First-principles data

Q: What does hybrid DFT (HSE06) give for a Ga dangling bond (backed by three N) with added Cl near the interface of SiO2 on GaN(1-100) (0.6 Å into the GaN from interface 1) (remark: one site in one model; a metastable level; a lower structure may be missing; the passivant also bonds to other atoms; its depth differs with its charge; this method missed its lab check)?
A: The (+2/+1) charge transition level above the VBM of GaN is 0.24 eV.